crystal, case, functional, remark, mean bond length from Co to ammonia [Å], mean bond length from Co to water [Å], number of hydrogen bonds donated to the outer waters, number of hydrogen bonds accepted from the outer waters
[Co(NH3)4(H2O)2]³⁺ complex in water, "octahedral, S = 0", B3LYP-D4/C-PCM with 12 explicit outer waters, -, 1.954, 1.964, 9, 0.00
[Co(NH3)3(H2O)3]2+ (solvent: water), "quartet state, octahedral geometry", B3LYP-D4/C-PCM with 12 explicit outer waters, -, 2.159, 2.185, 9, 3
[Co(NH3)3(H2O)3]³⁺ complex in water, "octahedral, S = 0", B3LYP-D4/C-PCM with 12 explicit outer waters, a species may have a lower form, 1.936, 1.964, 10, 1